Simulation summary

Compound, Symmetry, Case, Functional, r2SCAN superconducting transition temperature at a doping of 0.02 electrons per atom [K], Anisotropic Tc at a doping of 0.02 electrons per atom (r2SCAN) [K], Electron-phonon coupling strength calculated with r2SCAN for 0.02 added electrons per atom, "Allen-Dynes logarithmic average frequency ωln for n-type doping of 0.02 carriers per atom, calculated with r2SCAN [meV]"
PbCu2O2, C2/c, "carriers: electrons, per-atom: 0.02", r2SCAN, 0.0, 0.0, 0.30, 12.2
ZrSn2O6, P-31m, "carriers: electrons, per-atom: 0.02", r2SCAN, 1.3, 3.3, 0.37, 51.4